* substitutional fluorine impurity (F_O) in low-density (5.24 g cm⁻³) amorphous InGaZnO4, at an O position whose bonds measured 1.81 and 1.85 Å to Ga and 2.01 Å to Zn before the defect was introduced: DFT-r2SCAN (remark: a learned potential made the glass; not checked against measurements; one site in one model; may include the glass's own relaxation; the ion has left its site, so it's more like an interstitial near a neutral vacancy) transition level below conduction band (+1/-1) -0.80 eV